Crystal	Symmetry	System	Theory	Result
Hf3Pt4Ti (110) surface	Im-3m, #229	-	r2SCAN meta-GGA	E_surf 1.38 J m-2
Ga2N4SnZn	I-4, #82	temperature: 300	r2SCAN meta-GGA	lattice thermal conductivity along the most conductive direction at 300 K (BTE, r2SCAN) 63.94 W/mK; average LTC at 300 K excluding isotope scattering, from r2SCAN Boltzmann transport calculations 70.90 W/mK; four-phonon contribution to the total scattering rate of heat-carrying phonons at 300 K (BTE, r2SCAN) 3.7 %; phonon MFP at 50% of cumulative κL at 300 K from the Boltzmann transport equation with r2SCAN 309.0 nm; r2SCAN-BTE κl ∥ a at 300 K 62.88 W/mK; lattice thermal conductivity along the b axis at 300 K (BTE, r2SCAN) 62.88 W/mK